1. Mo(110) (clean surface), surface Mo atom (bonded to 10 Mo, and to 2 C of the adsorbate; level with the adsorbate-free surface's top heavy atom; one of 2 alike) beside intact adsorbed 3-hexyne, coverage = 0.89/nm2: r2SCAN on r2SCAN+rVV10 geometries Bader charge of Mo (ground state) 0.28 e, Bader charge of Mo (with the core hole, counting its charge) -0.17 e